Simulation summary

When the rhombohedral Hf2CSn (11-20) surface (space group R3m, rhombohedral) (film thickness 6.6 Å) is calculated with r²SCAN, the surface energy σ is 2.17 J m⁻². When the tetragonal MnSi2 (001) surface (space group I4/mmm, tetragonal) (film thickness 11.0 Å) is calculated with LDA (remark: doubtful: it includes the strain energy of another functional's geometry), the surface energy σ is 2.30 J m⁻². We ran HISS on the trigonal Ni7Ti5 (10-10) surface (space group P-3m1, trigonal) (film thickness 4.1 Å) (remark: doubtful: it includes the strain energy of another functional's geometry) and found that its surface energy σ is 2.23 J m⁻². When the orthorhombic SnNi2Y2 (010) surface (space group Immm, orthorhombic) (film thickness 5.6 Å) is calculated with LDA (remark: doubtful: it includes the strain energy of another functional's geometry), the surface energy σ is 1.47 J m⁻². When the cubic CrW (110) surface (space group Pm-3m, cubic) (film thickness 4.2 Å) is calculated with PET-OMat-S (machine-learned potential), the surface energy σ is 3.05 J m⁻². When the rhombohedral PtRu (10-11) surface (space group R-3m, rhombohedral) (film thickness 9.3 Å) is calculated with PET-OMat-S (machine-learned potential), the surface energy σ is 2.37 J m⁻². We ran SevenNet-l3i5 (machine-learned potential) on the tetragonal Pt2MnSc (100) surface (space group I4/mmm, tetragonal) (film thickness 8.2 Å) and found that its surface energy σ is 1.51 J m⁻². When the (101) surface of Au5Sn4 (space group I4/m) (11.3 Å film) is calculated with HSE12 (remark: doubtful: it includes the strain energy of another functional's geometry), the surface energy σ is 0.46 J m⁻². We ran r²SCAN on the cubic Rb2SiF6 (110) surface (space group Fm-3m, cubic) (film thickness 8.9 Å) and found that its surface energy σ is 0.22 J m⁻². When the monoclinic Ni3TlO6 (010) surface (space group C2/m, monoclinic) (film thickness 12.7 Å) is calculated with r²SCAN, the surface energy σ is 0.99 J m⁻². When the orthorhombic Pd3HfSc2Ge3 (010) surface (space group Amm2, orthorhombic) (film thickness 17.4 Å) is calculated with HSEsol (remark: doubtful: it includes the strain energy of another functional's geometry), the surface energy σ is 1.94 J m⁻². We ran LDA on the (100) surface of Nb2In5 (space group P4/mbm) (15.0 Å film) (remark: doubtful: it includes the strain energy of another functional's geometry) and found that its surface energy σ is 1.52 J m⁻². When the (010) surface of BeCdSe2 (space group Pmc21) (7.0 Å film) is calculated with r²SCAN, the surface energy σ is 0.43 J m⁻². We ran PET-MAD-S 1.6 (machine-learned potential) on the (001) surface of Ca4Ir (space group I41/amd) (8.1 Å film) and found that its surface energy σ is 0.56 J m⁻². We ran PET-OMat-S (machine-learned potential) on the orthorhombic Y2SSe2 (010) surface (space group Immm, orthorhombic) (film thickness 11.2 Å) and found that its surface energy σ is 0.35 J m⁻². When the cubic SnCuRhMg (110) surface (space group F-43m, cubic) (film thickness 6.7 Å) is calculated with vdW-DF-cx (remark: doubtful: it includes the strain energy of another functional's geometry), the surface energy σ is 1.33 J m⁻². We ran SevenNet-0 (machine-learned potential) on the orthorhombic SrO2 (100) surface (space group Immm, orthorhombic) (film thickness 18.9 Å) and found that its surface energy σ is 0.71 J m⁻². We ran r²SCAN on the tetragonal Cu5Co2 (110) surface (space group I4/mmm, tetragonal) (film thickness 8.8 Å) and found that its surface energy σ is 1.94 J m⁻². We ran PET-OMat-S (machine-learned potential) on the monoclinic PdIrSi2 (010) surface (space group P2_1/m, monoclinic) (film thickness 3.5 Å) and found that its surface energy σ is 1.50 J m⁻². When the monoclinic MoWSiGe3 (010) surface (space group Cm, monoclinic) (film thickness 8.2 Å) is calculated with r²SCAN, the surface energy σ is 2.23 J m⁻². We ran r²SCAN on the rhombohedral Ir6Ta7 (10-11) surface (space group R-3m, rhombohedral) (film thickness 8.9 Å) and found that its surface energy σ is 2.95 J m⁻². When the (010) surface of In2Al (space group Fddd) (4.8 Å film) is calculated with vdW-DF (remark: doubtful: it includes the strain energy of another functional's geometry), the surface energy σ is 0.41 J m⁻². We ran r²SCAN on the (010) surface of LaCO (space group C2/m) (7.9 Å film) (remark: doubtful: it includes the strain energy of another functional's geometry) and found that its surface energy σ is 0.90 J m⁻². We ran HSE on the (110) surface of TaMoNiAl (space group F-43m) (4.3 Å film) (remark: doubtful: it includes the strain energy of another functional's geometry) and found that its surface energy σ is 2.20 J m⁻².